Computed values

When MgRh4Zn3 (R-3m) is calculated with r²SCAN, the R at λ = 450 nm is 51 %, the R at λ = 550 nm is 45 %, the R at λ = 633 nm is 48 % and the R at λ = 650 nm is 50 %. When tetragonal Sr-Mg-Cu compound SrMg<sub>4</sub>Cu<sub>2</sub> (P4<sub>2</sub>/mnm) is calculated with r²SCAN, the R at λ = 450 nm is 75 %, the R at λ = 550 nm is 80 %, the R at λ = 633 nm is 77 % and the R at λ = 650 nm is 77 %. When hexagonal tantalum chromium gallium carbide (TaCrGaC) (P6<sub>3</sub>mc) is calculated with r²SCAN, the R at λ = 450 nm is 47 %, the R at λ = 550 nm is 52 %, the R at λ = 633 nm is 49 % and the R at λ = 650 nm is 50 %. When cubic Co-Ni-Zn-Sn compound CoNiZnSn (F-43m) is calculated with r²SCAN, the R at λ = 450 nm is 47 %, the R at λ = 550 nm is 48 %, the R at λ = 633 nm is 43 % and the R at λ = 650 nm is 44 %. We ran r2SCAN+rVV10 on orthorhombic indium bismuthide (Immm) and found that its R at λ = 450 nm is 82 %, its R at λ = 550 nm is 80 %, its R at λ = 633 nm is 78 % and its R at λ = 650 nm is 77 %. We ran r²SCAN on tetragonal Sr-Ga-Al compound SrGa<sub>2</sub>Al<sub>2</sub> (I4/mmm) and found that its R at λ = 450 nm is 59 %, its R at λ = 550 nm is 60 %, its R at λ = 633 nm is 53 % and its R at λ = 650 nm is 51 %. We ran r²SCAN on V2Ni5Ir2 (P-1) and found that its R at λ = 450 nm is 68 %, its R at λ = 550 nm is 67 %, its R at λ = 633 nm is 66 % and its R at λ = 650 nm is 65 %. When CaZnBi2 (P4/nmm) is calculated with r2SCAN+rVV10, the R at λ = 450 nm is 60 %, the R at λ = 550 nm is 49 %, the R at λ = 633 nm is 40 % and the R at λ = 650 nm is 39 %.